crystal; system; functional; result
gas-phase reaction Ge(iPr)Cl3 → GeCl3 + iPr; -; PBE0-D3(BJ); "R(Ge-C_LG) in the reactant, LG = leaving group 1.946 angstrom; summed Wiberg-Mayer bond order to the departing ligand 0.84; relaxed bond force constant k_relaxed for the bond that dissociates 241 N/m; QTAIM charge of the leaving ligand in the reactant -0.18 e; electronic dissociation energy to unrelaxed fragments 335 kJ mol⁻¹"
the gas-phase reaction GeMe3 → GeMe2 + Me; -; PBE0-D3(BJ); "R(Ge-C_LG) in the reactant, LG = leaving group 1.962 angstrom; summed Wiberg-Mayer bond order to the departing ligand 0.94; relaxed bond force constant k_relaxed for the bond that dissociates 238 N/m; QTAIM charge of the leaving ligand in the reactant -0.37 e; electronic dissociation energy to unrelaxed fragments 277 kJ mol⁻¹"
gas-phase reaction Ge(nPr)4 → Ge(nPr)3 + nPr; -; PBE0-D3(BJ); "R(Ge-C_LG) in the reactant, LG = leaving group 1.961 angstrom; summed Wiberg-Mayer bond order to the departing ligand 0.89; relaxed bond force constant k_relaxed for the bond that dissociates 246 N/m; QTAIM charge of the leaving ligand in the reactant -0.39 e; electronic dissociation energy to unrelaxed fragments 362 kJ mol⁻¹"
gas-phase reaction GeCl3(dmp) → GeCl3 + dmp; dmp: 3-dimethylaminopropyl; PBE0-D3(BJ); "R(Ge-C_LG) in the reactant, LG = leaving group 1.944 angstrom; R(Ge-N_LG) in the reactant, LG = leaving group 2.891 angstrom; summed Wiberg-Mayer bond order to the departing ligand 0.96; relaxed bond force constant k_relaxed for the bond that dissociates 246 N/m; QTAIM charge of the leaving ligand in the reactant -0.17 e; electronic dissociation energy to unrelaxed fragments 377 kJ mol⁻¹"
the gas-phase reaction GeMe → Ge + Me; -; PBE0-D3(BJ); "R(Ge-C_LG) in the reactant, LG = leaving group 1.985 angstrom; summed Wiberg-Mayer bond order to the departing ligand 1.01; relaxed bond force constant k_relaxed for the bond that dissociates 211 N/m; QTAIM charge of the leaving ligand in the reactant -0.43 e; electronic dissociation energy to unrelaxed fragments 297 kJ mol⁻¹"